[r2SCAN+U+rVV10] K₂VO₉Se₂ (Cc): bulk elastic modulus = 53 GPa
[r2SCAN+rVV10] AsF₆B (P1̄): total magnetic moment per atom = 0.0 μ_B/atom
[DFT (r2SCAN)] Li2CdGe (P-3m1): total magnetic moment per atom = 0.0 μ_B/atom
[DFT (r2SCAN)] cubic Laves phase lanthanum dialuminide (Fd3̄m): density ρ = 4.76 g/cm^3, energy above the convex hull of competing phases = -66 meV atom⁻¹, cohesive energy = 4.25 eV per atom, density of states at the Fermi energy = 0.62 per eV per atom; vs measured: density 4.74 g/cm³ (X-ray density)